First-principles data

Calculations on Pt2FeSc in I4/mmm with r2SCAN yield a mass per unit volume of 13.14 g cm⁻³, a decomposition energy (negative if stable) of 107 meV atom⁻¹, an atomisation energy per atom of 5.81 eV atom⁻¹ and a DOS(EF) of 0.42 per eV per atom.

With r2SCAN, we obtain for Pt3CuO6 in Cmmm a mass per unit volume of 11.06 g cm⁻³, a decomposition energy (negative if stable) of -8 meV atom⁻¹, an atomisation energy per atom of 4.45 eV atom⁻¹ and a DOS(EF) of 0.16 per eV per atom.

With HSEsol, we obtain for GaSc8Cu16Y7Te32 in Cm a mass per unit volume of 6.00 g cm⁻³ and a decomposition energy (negative if stable) of 44 meV atom⁻¹.

Calculations on Rb2NaAsCl6 in Fm-3m with r2SCAN+rVV10 yield a mass per unit volume of 2.93 g cm⁻³, a decomposition energy (negative if stable) of 25 meV atom⁻¹ and an atomisation energy per atom of 3.09 eV atom⁻¹.

With r2SCAN, we obtain for Mn3MoN4 in P-43m a mass per unit volume of 5.37 g cm⁻³ and an atomisation energy per atom of 4.90 eV atom⁻¹.

Calculations on NaLa23V7O48P in P1 with HSE06 yield a mass per unit volume of 5.71 g cm⁻³ and a decomposition energy (negative if stable) of 64 meV atom⁻¹.

With r2SCAN, we obtain for Ba4GeO in I4mm a mass per unit volume of 4.44 g cm⁻³, an atomisation energy per atom of 3.66 eV atom⁻¹ and a DOS(EF) of 0.26 per eV per atom.

Calculations on Ru8Tl8O27 in P-4m2 with r2SCAN yield a mass per unit volume of 8.90 g cm⁻³, a decomposition energy (negative if stable) of -4 meV atom⁻¹, an atomisation energy per atom of 4.40 eV atom⁻¹ and a DOS(EF) of 0.28 per eV per atom.

With r2SCAN, we obtain for BeLiN in Cmce a mass per unit volume of 1.90 g cm⁻³, a decomposition energy (negative if stable) of 75 meV atom⁻¹ and an atomisation energy per atom of 4.31 eV atom⁻¹.

With r2SCAN, we obtain for Ta3C2 in R-3m a mass per unit volume of 14.82 g cm⁻³, a decomposition energy (negative if stable) of 3 meV atom⁻¹, an atomisation energy per atom of 8.48 eV atom⁻¹ and a DOS(EF) of 0.24 per eV per atom.

With r2SCAN, we obtain for Co8FeSc3 in R3m a mass per unit volume of 6.97 g cm⁻³, a decomposition energy (negative if stable) of 40 meV atom⁻¹, an atomisation energy per atom of 4.75 eV atom⁻¹ and a DOS(EF) of 0.99 per eV per atom.

With HSEsol, we obtain for Sn8InZn7Cu16PTe7Se24 in Cm a mass per unit volume of 5.81 g cm⁻³ and a decomposition energy (negative if stable) of 23 meV atom⁻¹.

Calculations on rock-salt zirconium monosulfide in Fm-3m with r2SCAN yield a mass per unit volume of 5.74 g cm⁻³, an atomisation energy per atom of 5.88 eV atom⁻¹ and a DOS(EF) of 0.658 per eV per atom.

Calculations on Zn5Re2N8 in P-42m with r2SCAN yield a mass per unit volume of 7.05 g cm⁻³, a decomposition energy (negative if stable) of 61 meV atom⁻¹ and an atomisation energy per atom of 4.13 eV atom⁻¹.

Calculations on NiCs2Te3 in Cmcm with r2SCAN+rVV10 yield a mass per unit volume of 5.00 g cm⁻³, a decomposition energy (negative if stable) of 40 meV atom⁻¹ and an atomisation energy per atom of 3.09 eV atom⁻¹.

With r2SCAN, we obtain for Ti4Li3NaB12 in R-3m a mass per unit volume of 2.90 g cm⁻³, a decomposition energy (negative if stable) of 30 meV atom⁻¹, an atomisation energy per atom of 5.67 eV atom⁻¹ and a DOS(EF) of 0.16 per eV per atom.

Calculations on Al3Mn2Li2 in I4/mmm with r2SCAN yield a mass per unit volume of 3.22 g cm⁻³, a decomposition energy (negative if stable) of 27 meV atom⁻¹, an atomisation energy per atom of 3.15 eV atom⁻¹ and a DOS(EF) of 0.37 per eV per atom.

Calculations on VTaO4 in I41md with r2SCAN+U yield a mass per unit volume of 7.38 g cm⁻³ and a decomposition energy (negative if stable) of -46 meV atom⁻¹.

Calculations on Ta2HfO7 in Cm with r2SCAN yield a mass per unit volume of 7.70 g cm⁻³, a decomposition energy (negative if stable) of 35 meV atom⁻¹ and an atomisation energy per atom of 7.48 eV atom⁻¹.

With SCAN, we obtain for LaSrSiO3N in Pnma a mass per unit volume of 5.57 g cm⁻³.

With LDA, we obtain for GaIrNiLaGe in P4/nmm a mass per unit volume of 10.23 g cm⁻³, a decomposition energy (negative if stable) of 30 meV atom⁻¹ and a DOS(EF) of 0.79 per eV per atom.

With r2SCAN, we obtain for BiSr5P2F in I4/mcm a mass per unit volume of 4.60 g cm⁻³, a decomposition energy (negative if stable) of -66 meV atom⁻¹ and an atomisation energy per atom of 3.91 eV atom⁻¹.

With r2SCAN, we obtain for Al2Be6O9 in P-31m a mass per unit volume of 3.28 g cm⁻³ and an atomisation energy per atom of 6.29 eV atom⁻¹.

With r2SCAN+rVV10, we obtain for Sc9K2Te10 in P-3m1 a mass per unit volume of 4.92 g cm⁻³, a decomposition energy (negative if stable) of 47 meV atom⁻¹, an atomisation energy per atom of 4.39 eV atom⁻¹ and a DOS(EF) of 0.59 per eV per atom.